Task: estimate the GGA-PBEsol result for the (100) surface of tetragonal TaRuCo2 [I4/mmm] (7.4 Å thick film).
Answer: electronic DOS in a window of about ±0.2 eV centered on the Fermi energy 1.222 states/eV per atom

Task: estimate the r2SCAN-L result for Ti6InSb2 [P-62m].
Answer: electronic DOS in a window of about ±0.2 eV centered on the Fermi energy 0.578 states/eV per atom